Computed values

At the optB86b-vdW level, Mn2NiPt9 (P-3m1) (remark: doubtful: it includes the strain energy of another functional's geometry) shows an alloy formation enthalpy from the Pm-3m parent compounds MnPt3 and NiPt3 of 8.842 meV atom⁻¹.